HSEsol gives monoclinic RhCuTe₄ (space group #10) (-1.6% uniaxial strain along [100]) a volume per atom of 24.0 Å³ per atom.
hybrid DFT (HSE06) predicts that orthorhombic BaCdSn (space group #63) has a volume per atom of 34.5 Å³ per atom.
HSEsol predicts that monoclinic CrCuTe₄ (space group #10) (+1.5% biaxial strain in the (100) plane) has a volume per atom of 26.2 Å³ per atom.
PET-OMAD-S (machine-learned potential) gives CSi9 (space group I-4) a volume per atom of 17.5 Å³ per atom.